| Compound | Space group | Functional | Result |
|---|---|---|---|
| Cr2GeTe6 | P-31m | r2SCAN+rVV10 | principal component of the electric field gradient at the chromium site 0.99 ×10²¹ V/m²; asymmetry parameter of the electric field gradient at Cr 0.00; magnitude of e²qQ/h at the Cr site 3.61 MHz; max. NQR freq. (Cr) 1.80 MHz; principal component of the electric field gradient at the germanium site 1.21 ×10²¹ V/m²; asymmetry parameter of the electric field gradient at Ge 0.00 |
| MnAl | I41/amd | r2SCAN | principal component of the electric field gradient at the manganese site -4.42 ×10²¹ V/m²; asymmetry parameter of the electric field gradient at Mn 0.00; magnitude of e²qQ/h at the Mn site 35.2 MHz; max. NQR freq. (Mn) 10.6 MHz; principal component of the electric field gradient at the aluminum site 1.34 ×10²¹ V/m²; asymmetry parameter of the electric field gradient at Al 0.00 |